YSc$_3$Ge$_8$ (C222) / MACE-MPA-0 (machine-learned potential) / enthalpy of formation: -0.37 eV/atom
BaPdSbO6 (P312) / mBEEF (remark: doubtful: it includes the strain energy of another functional's geometry) / enthalpy of formation: -1.61 eV/atom
Hf3CoNi2Al3 (P-62m) / BLYP / enthalpy of formation: -0.63 eV/atom
Zr$_6$AlGa$_2$N$_3$ (C2/m) / r2SCAN+D3(BJ) / enthalpy of formation: -1.24 eV/atom
IrCo$_2$Ni (P$\bar{6}$m2) / PET-OMat-S (machine-learned potential) / enthalpy of formation: 0.06 eV/atom
BaAuSn (Imm2) / DFT (r2SCAN) / enthalpy of formation: -0.81 eV/atom
Al$_3$PAsSb (C222$_1$) / DFT (r2SCAN) / enthalpy of formation: -0.51 eV/atom
Zr$_5$Te$_6$ (P$\bar{3}$m1) / hybrid DFT (HSE06) / enthalpy of formation: -1.06 eV/atom